First-principles data

Compound, Space group, Theory, Result
CmSi2, I41/amd, r²SCAN, ρλ along the worst axis 19.5 ×10⁻¹⁶ Ω m²
TiNbP2, P-3m1, r²SCAN, ρλ along the worst axis 31.5 ×10⁻¹⁶ Ω m²
Zr12InSn3, P4/mmm, r²SCAN, ρλ along the worst axis 19.4 ×10⁻¹⁶ Ω m²
MnRuAs, Pnma, r²SCAN, ρλ along the worst axis 477 ×10⁻¹⁶ Ω m²
UAu2, P6/mmm, r²SCAN, ρλ along the worst axis 41.2 ×10⁻¹⁶ Ω m²
Sr3Pd4Sn4, Immm, r²SCAN, ρλ along the worst axis 56.9 ×10⁻¹⁶ Ω m²
Ba8SrGa2, C2/m, r²SCAN, ρλ along the worst axis 130 ×10⁻¹⁶ Ω m²; current spin polarization -22 %
Ba2Zn2In, Cmmm, r²SCAN, ρλ along the worst axis 44.8 ×10⁻¹⁶ Ω m²